DFT results

At the DD-PBE0 on HSE06 geometries level, a defect pair of As-site O and an interstitial H atom in GaAs (charge +1, spin 1/2, about Cs symmetry, nucleus: As with 4 Ga at 2.45 Å, 6.09 Å from the atom with the most spin, mean of 2 alike) (remark: this charge is never the stable one; the isotropic part lacks core polarization) shows a ⁷⁵As isotropic hyperfine coupling constant a_iso of 33.3 MHz and an axial hyperfine interaction parameter b for ⁷⁵As (where A∥ = a + 2b) of 6.28 MHz.